First-principles data

With HISS, we obtain for a neutral Mg vacancy (next to 2 In and 10 Mg) in Mg7In (C2/m) (32-atom cell) a density of states within about 0.4 eV of the Fermi level of 0.350 states/eV per atom.
With PBEsol+SOC, we obtain for a FeCo4Ni4(0 0 1) slab (I4/mmm) (5.2 Å thick film) a calculated band gap of 0.0 eV.
With PBEsol, we obtain for hafnium incorporated on the titanium sublattice (site 2 of 4) in Ti9NbZn2 (P4/mmm) (1 of 18 replaced) a density of states within about 0.4 eV of the Fermi level of 1.291 states/eV per atom.
Calculations on magnesium incorporated on the zinc sublattice (site 1 of 3) in Hg2Zn3Se3Te2 (Cm) (1 of 9 replaced) with r2SCAN yield a lattice constant a of 14.26 Å, a lattice constant b of 4.273 Å, a lattice constant c of 10.49 Å, a mean distance from the doped site to its 4 nearest neighbours of 2.706 Å and a change in volume per atom of 1.075 %.
With PBEsol, we obtain for tin incorporated on the gallium sublattice in Sr2Ni9Ga (Cmmm) (1 of 4 replaced) a density of states within about 0.4 eV of the Fermi level of 1.319 states/eV per atom, a spin polarisation near the Fermi level of -21.68 %, a net spin moment of the cell of 6.647 μB and a largest spin moment on one atom of 0.366 μB.
Calculations on Ti8CdCu3 (C2/m) with PBEsol yield a formation energy of -0.1 eV per atom.
Calculations on the neutral lithium interstitial in GeS2O8 (C2/m) (33-atom supercell, elemental reference states) with rVV10 yield a formation energy of -3.1 eV.
With PBEsol, we obtain for MgAu2Sn (P4/mmm) a density of states within about 0.4 eV of the Fermi level of 0.326 states/eV per atom.